Co substituting for Sb in Cu3SbSe4 in I-42m (1 in 4) was studied in rMS-RPBEl, where its density of states within about 0.4 eV of the Fermi level equals 0.460 states/eV per atom, its spin polarisation near the Fermi level equals 4.12 %, its net spin moment of the cell equals 1.278 μB and its largest spin moment on one atom equals 1.956 μB.
Within r²SCAN, Ag2Cu in P4/nmm is found to have a density of states within about 0.4 eV of the Fermi level of 0.276 states/eV per atom.
Within PBEsol+SOC, tungsten substituting for nickel (WNi) (site 1 of 2) in BaNi4O8 in R-3m (25% W substitution) is found to have a density of states within about 0.4 eV of the Fermi level of 0.374 states/eV per atom, a net spin moment of the cell of 3.993 μB, a largest spin moment on one atom of 0.946 μB and a largest orbital moment on one atom, in size of 0.069 μB.
Within HSE, a neutral Sb vacancy (5-fold site) in Sr2Ir4InSb3 in P-4m2 (40-atom cell) is found to have a density of states within about 0.4 eV of the Fermi level of 0.422 states/eV per atom.
Zr4FeNi in I422 was studied in GGA-PBEsol, where its density of states within about 0.4 eV of the Fermi level equals 1.212 states/eV per atom.
Within PBEsol+SOC, WNi4 in I4/m is found to have a density of states within about 0.4 eV of the Fermi level of 1.000 states/eV per atom.
Hf9InGa26 in I-4m2 was studied in DFT-LDA, where its density of states within about 0.4 eV of the Fermi level equals 0.276 states/eV per atom.
Within r2SCAN+D3(BJ), Nb14WPt in Cmmm is found to have a density of states within about 0.4 eV of the Fermi level of 0.967 states/eV per atom.
A neutral native selenium interstitial (Se_i) in Sc4CSe3 in Cmmm (calculated in a cell of 32 atoms) was studied in r2SCAN+D3(BJ)-ATM, where its density of states within about 0.4 eV of the Fermi level equals 0.330 states/eV per atom.
Within MS1, a neutral molybdenum monovacancy (VMo) (next to 3 Al, 10 Mo and 1 Ti) in TiMo6Al in C2/m (calculated in a cell of 24 atoms) is found to have a density of states within about 0.4 eV of the Fermi level of 0.763 states/eV per atom.
Within mBEEF, cobalt substituting for titanium (CoTi) (15-fold site) in Mn5Si3-type Ti5Si3 (substitution level 1/20) is found to have a density of states within about 0.4 eV of the Fermi level of 0.705 states/eV per atom.
Selenium substituting for sulfur (SeS) in La3Bi2S in P-3m1 (substitution level 1/4) was studied in r²SCAN, where its density of states within about 0.4 eV of the Fermi level equals 0.355 states/eV per atom.